At the r2SCAN meta-GGA level, the (001) surface of Sc2NbN3 (space group I4/mmm) (remark: on (001), N next to Sc, H to N and Sc) shows a kinetic barrier to dissociative adsorption of NH3 gas with the r2SCAN meta-GGA of 0.09 eV, a ΔE‡_diss(NH3*, r²SCAN) of 0.75 eV and a transition-state (TS) energy for NH3 splitting at the r2SCAN level of 0.095 eV. At the r2SCAN meta-GGA level, a (100) slab of Y3Al (space group Pm-3m) (remark: on the Y side of (100), with the saddle 0.41 eV below the gas) shows a kinetic barrier to dissociative adsorption of NH3 gas with the r2SCAN meta-GGA of 0.00 eV. According to r2SCAN meta-GGA, a (10-14) slab of Sc2SiS (space group R-3m) (remark: on (10−14), N next to Sc, H to Sc and Si) has a kinetic barrier to dissociative adsorption of NH3 gas with the r2SCAN meta-GGA of 0.07 eV, a ΔE‡_diss(NH3*, r²SCAN) of 1.04 eV, a transition-state (TS) energy for NH3 splitting at the r2SCAN level of 0.074 eV and a r2SCAN final-state (FS) energy of NH3 split into neighbouring adsorbates of -0.35 eV. At the r2SCAN meta-GGA level, a (121) slab of Zr3Mn4Ge4 (space group Immm) (remark: on (121), with the saddle 0.29 eV below the gas) shows a kinetic barrier to dissociative adsorption of NH3 gas with the r2SCAN meta-GGA of 0.00 eV. At the r2SCAN meta-GGA level, the (10-10) surface of Ba2MgSn6 (space group P-3m1) (remark: on (10−10), N next to Ba, H to Sn) shows a kinetic barrier to dissociative adsorption of NH3 gas with the r2SCAN meta-GGA of 1.12 eV, a ΔE‡_diss(NH3*, r²SCAN) of 1.79 eV and a transition-state (TS) energy for NH3 splitting at the r2SCAN level of 1.12 eV. According to r2SCAN meta-GGA, a (001) slab of Re2FeSi (space group Imm2) (remark: on the ReFe side of (001), with the saddle 0.02 eV below the gas) has a kinetic barrier to dissociative adsorption of NH3 gas with the r2SCAN meta-GGA of 0.00 eV. At the r2SCAN meta-GGA level, the (001) surface of AgGeSiP3 (space group Cm) (remark: on the GeP side of (001), with the saddle 0.05 eV below the gas) shows a kinetic barrier to dissociative adsorption of NH3 gas with the r2SCAN meta-GGA of 0.00 eV. At the r2SCAN meta-GGA level, a (011) slab of Sc3Mn2Ga6 (space group Pnma) (remark: on the Sc side of (011), with the saddle 0.44 eV below the gas) shows a kinetic barrier to dissociative adsorption of NH3 gas with the r2SCAN meta-GGA of 0.00 eV.